DFT results

| Compound | Symmetry | Case | Method | Hole mass (harmonic mean over directions) [m_e] | Energy relative to the unstrained cell [meV/atom] | Mean in-plane stress, positive in tension [GPa] |
|---|---|---|---|---|---|---|
| Al$_4$AsSb$_3$ | I-42m, no. 121 | (001) in-plane biaxial strain of +1.2% | SCAN | 0.194 | 2.262 | 1.096 |